Calculated properties

According to DFT-r2SCAN, C substituting for Ge at the NiGe(010)/Ge(001) interface (1.55×10¹⁴ per cm²) (remark: an idealized interface; this method failed its lab check) has an energy relative to the main interface site (in place of Ge, in the second atomic layer of NiGe) of 0.27 eV, an energy relative to the main interface site (in place of Ge, in the interior of NiGe) of 0.99 eV and an energy relative to the main interface site (in place of Ni, in the interior of NiGe) of 0.98 eV.
At the r2SCAN+rVV10 level, Pm-3m SrTl(110) on Pm-3n V3Ge(110) shows a work of separation of 2.08 J/m², a shortest distance across of 2.74 Å and a contact potential of -0.60 eV.